First-principles data

DFT-r2SCAN predicts that AcRuO4Br (space group C2/m) has a nearest neighbours (Ru–O) of 1.73 Å, a nearest neighbours (Ac–O) of 2.54 Å and a nearest neighbours (Ac–Br) of 3.10 Å.
r2SCAN+rVV10 gives tetragonal lanthanum bismuth nitride La₄Bi₂N (space group I4/mmm, No. 139) an interband ε2 (0.5 eV) of 32, an interband ε2 (0.75 eV) of 21, an interband ε2 (1 eV) of 13, an interband ε2 (1.25 eV) of 9.7, an interband ε2 (1.5 eV) of 6.4 and an interband ε2 (2 eV) of 8.4.
DFT-r2SCAN gives rhombohedral strontium nickel silicide SrNiSi₂ (space group R-3m, No. 166) an elastic constant (C11) of 200 GPa, an elastic constant (C12) of 72.2 GPa, an elastic constant (C13) of 38.4 GPa, an elastic constant (C33) of 126 GPa, an elastic constant (C44) of 52.0 GPa and an elastic constant (C14) of 26.5 GPa.
DFT-r2SCAN predicts that Ca2Zn4InGa3 (space group P-4m2) has a permittivity at 633 nm (ε1) of 0.35 and a permittivity at 633 nm (ε2) of 21.